DFT results

When SiH2Br2 on the Si-terminated (10-12) surface of TaSi2 is calculated with rev-vdW-DF2 (remark: some starts fell apart, so it may be short-lived), the change in zero-point energy upon adsorption is -0.04 eV, the Bader charge on the adsorbate (net) is -0.70 e, the work function change upon adsorption at one adsorbate per 1.53 nm² is 0.09 eV and the ω_max of the adsorbate (harmonic) is 1460 cm⁻¹.
We ran LAK on r2SCAN geometries on an O atom (bonded to 1 Ga and 3 Zn; 3.02 Å from the defect) at interstitial H (charge -1; as H on metal; nearest metals Zn at 1.6 Å, Zn at 1.7 Å, Zn at 3.2 Å, Zn at 3.2 Å and Zn at 3.2 Å) in amorphous Ga-Zn-O with Ga:Zn = 1:5 (remark: such values missed their lab check; a learned potential made the glass; usually not the lowest form at this charge; the sign means little, as η is near 1) and found that its ¹⁷O quadrupolar coupling constant C_Q is -2.72 MHz.
When BaTiO3 perovskite ((111) film clamped to the lattice of SrRuO3, space group R3m, pseudocubic axes a ≤ b ≤ c) is calculated with DFT (PBEsol) (remark: not checked against measurements; the cell is polar, so this may be a frozen ferroelectric's response), the ionic polarization P_ion (nominal charges) is 18.2 μC/cm2.
When the reaction 5 Zn(C2H5)2(g) + MoF5(g) → Mo(s) + 5 Zn(C2H5)F(g) + 5 C2H4(g) + 5/2 H2(g) is calculated with ωB97M-V with measured sublimation enthalpies (remark: this method missed its lab check), the reaction enthalpy at 298 K is 0.78 eV.
When aniline adsorbed on α-cristobalite SiO2(101) slab with 4.9 Si-H terminations per nm² of surface (in-plane cell area 1.63 nm²) is calculated with transition-state theory on rev-vdW-DF2//r2SCAN+rVV10 (remark: not checked against measurements), the base-10 logarithm of the rate constant for desorption of the intact molecule in s⁻¹ at 150 °C is 12.9.
We ran scalar-relativistic ωB97M-V on a single gas-phase pair of neutral Zr and I atoms (lowest state found, E(AB) − E(A) − E(B)) (remark: not checked against measurements) and found that its interaction potential at an internuclear distance of 0.35 Å is 8305.0 eV, its interaction potential at an internuclear distance of 0.4 Å is 5695.5 eV, its interaction potential at an internuclear distance of 0.45 Å is 4080.8 eV, its interaction potential at an internuclear distance of 0.5 Å is 3036.0 eV, its interaction potential at an internuclear distance of 0.6 Å is 1758.4 eV and its interaction potential at an internuclear distance of 0.7 Å is 1032.1 eV.
We ran DFT (r2SCAN) on polar orthorhombic ZrO2 (space group 29) with cation-site Bi at 6.25% and compensating O vacancies on 1.56% of the O sublattice (relaxed lattice parameters and positions (zero stress), one Zr30Bi2O63 SQS, no configurational averaging) (remark: not checked against measurements) and found that its average ion-clamped dielectric constant ε∞ is 5.12.
When 2-atom Al nucleus on an Ag(111) substrate (most stable structure located, not reacted with the substrate) is calculated with r2SCAN+rVV10 (remark: this method missed its lab check), the binding energy per atom relative to isolated adatoms (positive = bound) is 0.33 eV, the E_(N−1) + E1 − EN (adsorbed clusters and isolated adatom) is 0.66 eV, the ΔE per atom relative to bulk metal is 0.77 eV and the cohesive energy per atom of the adsorbed cluster, including its bonding to the surface, vs. free atoms (positive = bound) is 2.97 eV.